{"formula": "initially bare Au(111), after adsorbing 4.6 O per nm²", "case": "0.87 nm² cell", "xc": "r²SCAN+rVV10", "remark": "a rebuilt layer, which a real surface needn't reach; from a provisional projection", "mean O-Au ICOHP (added O bonded to 3 Au) [eV]": -2.63, "mean O-Au bond order ICOBI (added O bonded to 3 Au)": 0.38}